InGaZnO4 in #10, S on the O site, ordered cation arrangement, at the O site with 1 Ga and 3 In nearest neighbours, mean distance 2.15 Å, net magnetization 1 μB in charge state +5 and 0 μB in charge state +4, metastable structure in charge state +4; DFT (r2SCAN) (remark: it has rearranged away from the named sites; one charge is never the lowest (negative U); an unsure charge correction; one charge would lose its carrier to a band; such energies were too low in their lab check); vertical PL energy, conduction band electron captured by the defect at q = +5: 1.08 eV; vertical excitation energy from the VBM to the defect level, initial charge state +5: 0.71 eV